Q: What does r²SCAN+D3(BJ) give for HfPtSe3Te in Pm?
A: The cell length a is 6.142 Å, the unit-cell parameter b is 3.773 Å, the c-axis length is 6.252 Å and the interaxial angle β in the conventional cell is 90.55 degrees.

Q: What does DFT-PBE give for LiH (lithium hydride) in Fm$\bar{3}$m?
A: The formation energy is -0.41 eV per atom.
As measured, it has a formation enthalpy of -91 kJ/mol, or -0.472 eV/atom (NaCl type, 298 K).

Task: estimate the HSE06@PBE result for a two-dimensional crystal of B$_{2}$CSe in R3m (2 monolayers).
Answer: calculated band gap 1.29 eV

Q: What does DFT-r2SCAN give for HfGe$_{3}$Si$_{4}$O$_{16}$ in P1 (remark: doubtful: the cell and its end members may not have kept one structure)?
A: The energy of mixing ΔE$_{mix}$ (reference states: HfSiO$_{4}$ and GeSiO$_{4}$, both in space group P21) is 7.625 meV per atom.